Calculated properties

Compound	System	Method	Remark	Optical permittivity along a	Optical permittivity along b	Optical permittivity along c
perovskite polymorph of BaTiO3	(110)-oriented film under 0% biaxial strain, space group R3m, pseudocubic setting with a ≤ b	DFT (LDA)	the same calculation in PBEsol on the r2SCAN+rVV10 structure missed its lab check	6.24	6.24	6.24
rutile TiO2 with 1 Ti replaced by Mg and 1 oxygen vacancy in a supercell of 8 formula units	(110) film with in-plane lattice fixed to SnO2, most favorable arrangement found, P1 symmetry, a ≤ b in the ideal rutile frame	DFT-PBEsol	the same calculation in PBEsol on the r2SCAN+rVV10 structure missed its lab check; for one orientation of the dopants	5.57	5.55	5.81
perovskite polymorph of SrTiO3	(110) film clamped to the lattice of CaRuO3, space group Imma, pseudocubic axes a ≤ b	DFT (LDA)	the same calculation in PBEsol on the r2SCAN+rVV10 structure missed its lab check	6.38	6.38	6.34
SrTiO3 perovskite containing 1 strontium vacancy and 1 oxygen vacancy per 8 formula units	most stable configuration found, fully relaxed, monoclinic Cm, pseudocubic a ≤ b ≤ c	DFT-PBEsol	the same calculation in PBEsol on the r2SCAN+rVV10 structure missed its lab check	5.92	5.92	5.80
(111) SrTiO3/SrHfO3 perovskite SL	(m, n) = (1, 1) cation planes, stress σ = 0, SG P21/c, pc axes a ≤ b ≤ c	DFT-PBEsol	the same calculation in PBEsol on the r2SCAN+rVV10 structure missed its lab check	5.23	5.25	5.25
defective SrTiO3 in the perovskite structure with 2 H_int and 1 strontium vacancy per 4-formula-unit cell	most stable configuration found, fully relaxed, monoclinic Cm, pseudocubic a ≤ b ≤ c	r2SCAN+rVV10	not checked against measurements; from finite fields, so perhaps 2-3% low	5.26	4.95	4.53
TiO2 in the rutile structure with Al on 4 of the Ti sites and vacancies on 2 of the O sites in 12 formula units	one quasi-random cell, stress-free, space group Pm, the ideal rutile cell's axes a ≤ b	DFT (LDA)	the same calculation in PBEsol on the r2SCAN+rVV10 structure missed its lab check	5.38	5.38	6.07
anatase-phase TiO2 in which 1 Al and 1 Ta replace Ti atoms in a cell of 8 formula units	minimum-energy configuration among those examined, no residual stress, sp. gr. P-42m, anatase parent-cell axes (a ≤ b)	DFT-PBEsol	the same calculation in PBEsol on the r2SCAN+rVV10 structure missed its lab check	6.15	6.15	5.69
perovskite SrTiO3 with 1 In for Ti and 1 Ta for Ti in 4 formula units	lowest arrangement found, stress-free, space group P1, pseudocubic axes a ≤ b ≤ c	DFT-PBEsol	the same calculation in PBEsol on the r2SCAN+rVV10 structure missed its lab check	5.10	5.12	5.17
perovskite polymorph of CaTiO3	biaxially strained (111) film, ε = -2%, space group P21/c, pseudo-cubic frame with a ≤ b ≤ c	DFT (LDA)	the same calculation in PBEsol on the r2SCAN+rVV10 structure missed its lab check	6.29	6.27	6.27
Mg/W-substituted SrTiO3 in the perovskite structure (1 Ti-site Mg and 1 Ti-site W per 4 f.u.)	stress-free P-1 structure, most stable ordering found, pseudocubic frame with a ≤ b ≤ c	DFT-PBEsol	the same calculation in PBEsol on the r2SCAN+rVV10 structure missed its lab check	5.36	5.36	5.30
Ge-doped anatase TiO2 (7 Ge replacing Ti per 8 f.u.)	one SQS supercell relaxed to zero stress, P-42m symmetry, parent anatase axes, a ≤ b	DFT (LDA)	the same calculation in PBEsol on the r2SCAN+rVV10 structure missed its lab check	4.22	4.22	4.29
Ruddlesden-Popper Sr2TiO4	stress-free, space group I4/mmm, the ideal Ruddlesden-Popper cell's axes a ≤ b	DFT-PBEsol	the same calculation in PBEsol on the r2SCAN+rVV10 structure missed its lab check	5.13	5.13	4.83
rutile phase of TiO2	film orientation: (111), biaxial strain: -1%, space group: C2/m, axes: ideal rutile cell with a ≤ b	DFT (LDA)	the same calculation in PBEsol on the r2SCAN+rVV10 structure missed its lab check	7.50	7.50	8.80
perovskite polymorph of LaLuO3	(001)-oriented film under -1% biaxial strain, space group P21/m, pseudocubic setting with a ≤ b	DFT-PBEsol	the same calculation in PBEsol on the r2SCAN+rVV10 structure missed its lab check	4.72	4.51	4.74
rock-salt MgO with 1 Be for Mg in 16 formula units	(111) film clamped to the lattice of VN, space group Cm, pseudocubic axes a ≤ b ≤ c	PBEsol on r2SCAN+rVV10 geometries	this method missed its lab check	3.15	3.15	3.16
anatase-phase TiO2 in which 2 In and 2 Sb replace Ti atoms in a cell of 8 formula units	most favorable arrangement found, P2221 symmetry, no external stress, a ≤ b in the ideal anatase frame	DFT-PBEsol	the same calculation in PBEsol on the r2SCAN+rVV10 structure missed its lab check	5.11	5.11	5.11
rutile-structured TiO2 with 2 indium substituted for titanium and 2 interstitially incorporated hydrogen per 8 formula units	lowest arrangement found, stress-free, space group Ima2, the ideal rutile cell's axes a ≤ b	PBEsol on r2SCAN+rVV10 geometries	this method missed its lab check	5.91	5.91	6.44
RP Sr4Ti3O10	(001) film at -1% biaxial strain, space group Cmce, the ideal Ruddlesden-Popper cell's axes a ≤ b	PBEsol on r2SCAN+rVV10 geometries	this method missed its lab check	5.78	5.78	5.48
SrTiO3 perovskite with 2 In on Ti sites and 1 oxygen vacancy per 8 f.u.	most favorable arrangement found, cell and ions relaxed, space group P1, referred to pseudo-cubic axes a ≤ b ≤ c	PBEsol on r2SCAN+rVV10 geometries	this method missed its lab check	5.45	5.24	5.31
rutile-structured TiO2 with Ti-site co-substitution of 1 Al and 1 Ta per 8-f.u. supercell	lowest-energy arrangement considered, (101) film with in-plane lattice parameters fixed to those of IrO2, SG P1, axes as in ideal rutile	DFT (LDA)	the same calculation in PBEsol on the r2SCAN+rVV10 structure missed its lab check; for one orientation of the dopants	6.75	6.51	7.57
anatase TiO2 with 1 Al for Ti and 1 interstitial H in 8 formula units	lowest arrangement found, stress-free, space group P1, the ideal anatase cell's axes a ≤ b	DFT (LDA)	the same calculation in PBEsol on the r2SCAN+rVV10 structure missed its lab check	6.40	6.22	5.68
rutile TiO2 with 2 Ti replaced by Al and 1 oxygen vacancy in a supercell of 8 formula units	most stable configuration found, (100)-oriented film, -2% in-plane biaxial strain, P1 symmetry, axes of the ideal rutile cell	DFT (LDA)	the same calculation in PBEsol on the r2SCAN+rVV10 structure missed its lab check	5.74	5.52	6.55
(001) SrTiO3/LaAlO3 perovskite SL	repeated bilayers of 1 and 1 cation planes, free of stress, P4bm symmetry, pseudocubic axes chosen so that a ≤ b	DFT (LDA)	the same calculation in PBEsol on the r2SCAN+rVV10 structure missed its lab check	5.40	5.40	5.24
(110)-oriented TiO2/SnO2 superlattice in the rutile structure	fully relaxed P-1 cell, repeat of 2 + 2 cation layers, referred to ideal rutile axes, a no longer than b	PBEsol on r2SCAN+rVV10 geometries	this method missed its lab check	5.26	5.18	6.25
8-formula-unit CaTiO3 perovskite supercell with 1 Y substituted for Ti and 1 F for O	most favorable arrangement found, cell and ions relaxed, space group P1, referred to pseudo-cubic axes a ≤ b ≤ c	PBEsol on r2SCAN+rVV10 geometries	this method missed its lab check	5.55	5.52	5.33
rutile TiO2 with 1 Ti replaced by Be and 1 oxygen vacancy in a supercell of 8 formula units	most stable of the configurations tested, unstressed P1 structure, axes as in ideal rutile with a ≤ b	PBEsol on r2SCAN+rVV10 geometries	this method missed its lab check	5.91	5.90	6.73
RP Ca3Hf2O7	(001) film at 0% biaxial strain, space group Cmc21, the ideal Ruddlesden-Popper cell's axes a ≤ b	DFT-PBEsol	the same calculation in PBEsol on the r2SCAN+rVV10 structure missed its lab check	4.22	4.22	4.14
perovskite polymorph of SrTiO3	(110) layer biaxially strained by -0.5%, P1 space group, pseudocubic a axis no longer than b	DFT-PBEsol	the same calculation in PBEsol on the r2SCAN+rVV10 structure missed its lab check; its symmetry isn't settled	6.25	6.23	6.25
perovskite SrTiO3 with 1 Zn for Ti and 2 Nb for Ti in 4 formula units	lowest arrangement found, stress-free, space group P1, pseudocubic axes a ≤ b ≤ c	DFT (LDA)	the same calculation in PBEsol on the r2SCAN+rVV10 structure missed its lab check	5.38	5.37	5.41
rutile-structured TiO2 with Ti-site co-substitution of 1 Zn and 1 W per 8-f.u. supercell	lowest in energy of the arrangements tried, relaxed to σ_ij = 0, Cm space group, indexed on the ideal rutile cell with a ≤ b	PBEsol on r2SCAN+rVV10 geometries	this method missed its lab check; functionals give different space groups	6.89	6.89	7.39
(100)-oriented TiO2/SiO2 superlattice in the rutile structure	stacking: 7/1 cation planes, applied stress: none, space group: P2/m, reference axes: ideal rutile cell	PBEsol on r2SCAN+rVV10 geometries	this method missed its lab check	6.71	6.72	8.31